Q: What does r²SCAN give for Ge on Hf's site near the interface of amorphous HfO2 on amorphous SiO2 (0.1 Å into the amorphous HfO2 from interface 2, at a site bonded to 7 O) (remark: one site in one model; the glass itself may hold the carrier; includes a wider rearrangement of the stack; involves a charge at which the stack's own anions bond to each other; the same calculation in HSE06 missed its lab check)?
A: The Et − Ev (+2/0), a-HfO2 is 0.04 eV.